Computed values

Compound; Space group; Case; Method; Result
orthorhombic Al₃TaTi₂; Cmmm, orthorhombic; -; r2SCAN meta-GGA; volume per atom 16 Å^3/atom
Hg3Zn3Se4Te2; P3m1; -1.5% uniaxial strain along [0001]; HSE06 hybrid DFT; computed band-gap energy 0.6 eV
cubic Pd₃YbB; Pm3̄m, cubic; -; LDA+U; near-Fermi-level density of states (DOS, window half-width ≈ 0.2 eV) 3.326 states/eV per atom
monoclinic C₂₆H₁₀F₄S₄; P2₁/c, monoclinic; P = 2 GPa; r²SCAN+D3(BJ); computed band-gap energy 2.0 eV